First-principles data

BL TaTe$_4$I by r2SCAN+rVV10 (remark: this method failed a lab check: work of separation) → energy per unit area required to separate the layers 0.281 J/m2
Sc$_2$C(01$\bar{1}$1)/hexagonal CdS(10$\bar{1}$0) interface by r2SCAN+rVV10 (remark: this method failed a lab check: work of separation) → work per unit area to separate the interface into two free surfaces 1.64 J/m2
CuAl$_2$(110)/BiS$_2$(10$\bar{1}$) interface by r2SCAN+rVV10 with HSE06 band edges (remark: this method failed a lab check: a barrier's change between two metals on one substrate) → Schottky barrier Φ$_n$ 0.345 eV, Schottky barrier Φ$_p$ 1.08 eV
CuBSe$_2$(103)/t-ZrO$_2$(100), lattice match 2 by r2SCAN+rVV10 with HSE06 band edges → valence band offset ΔE$_v$ (positive if lower in ZrO$_2$) 2.82 eV, conduction band offset ΔE$_c$ (positive if lower in ZrO$_2$) -0.528 eV
CaBi2Ta2O9 in Cmc21 by HSE06 → computed minimum direct band gap 4.30 eV, computed fundamental gap including spin–orbit effects 4.04 eV
V(110)/rutile-structured TiO$_2$(101) by r2SCAN+rVV10 → interface spacing 1.33 Å
GaAs–AlAsSb (12.5% Sb) heterointerface, strained to GaAs (001) by HSE06 + SOC → conduction band offset ΔE$_c$ (positive if lower in GaAs) 0.0308 eV, valence band offset ΔE$_v$ (positive if lower in AlAs$_{0.875}$Sb$_{0.125}$) 0.289 eV, computed bandgap of GaAs 1.30 eV, computed bandgap of AlAs$_{0.875}$Sb$_{0.125}$ 1.62 eV
Mo$_5$Ge$_3$(101)/Ta$_2$O$_5$(100) interface by r2SCAN+rVV10 → minimum distance across the interface d$_{min}$ 2.10 Å, interfacial dipole energy -0.555 eV